Calculated properties

An O atom (bonded to 2 In and 1 Ga; to 2 In and 2 Ga without the defect; 3.37 Å from the defect) at interstitial H (charge -1; as a hydroxyl; nearest metals Ga at 2.4 Å, In at 2.8 Å, In at 3.0 Å, In at 3.2 Å and Ga at 3.2 Å) in non-crystalline In–Ga–Zn oxide with [In]:[Ga]:[Zn] = 3:2:1 was studied in r2SCAN (remark: not checked against measurements; a learned potential made the glass; it may ionize in a larger cell; metals trap two of the electrons, and in HSE06 such forms are almost never as stable as charge +1; includes a lasting rearrangement of the glass; without the cell's charged background, about 0.2 eV higher per unit of positive charge; with the core hole its sign may differ), where its O 1s binding energy shift without final-state effects, relative to the O average in the defect-free film equals -0.58 eV and its initial-state contribution to the O 1s binding energy shift, referenced to the same atom with no defect present equals -0.71 eV.